Calculated properties

Q: What does HSE06 hybrid DFT give for tetragonal AcNbO4 (I41/a, #88)?
A: The calculated band gap is 6.05 eV.